DFT results

| compound | symmetry | case | functional | remark | e²qQ/h for ⁶⁹Ga [MHz] | N↑ − N↓ in the atom's Voronoi cell [electrons] |
|---|---|---|---|---|---|---|
| wurtzite GaN | P63mc | Mg(Ga)-Zn(Ga) associate, charge 0, spin 1, about Cs symmetry, nucleus: Ga with 4 N at 1.91 to 1.96 Å, 3.88 Å from the atom with the most spin, mean of 2 alike | PBEsol on HSE06 geometries | probably depends on the cell's size; not a gapped ground state in this method | -10.7 | 0.002 |